Calculated properties

[HSE06] AgMg3GaTe5 [C2221]: calculated E_g^dir = 2.23 eV, calculated band gap in the presence of spin-orbit coupling = 1.99 eV
[HSE06] BaRh2Se4 [Pmmn]: calculated E_g^dir = 1.76 eV, calculated band gap in the presence of spin-orbit coupling = 1.59 eV
[HSE06] Li3AsO4 [Pmn21]: calculated E_g^dir = 6.69 eV
[HSE06] MgZnBe3Se3S2 [Cmc21]: calculated E_g^dir = 3.69 eV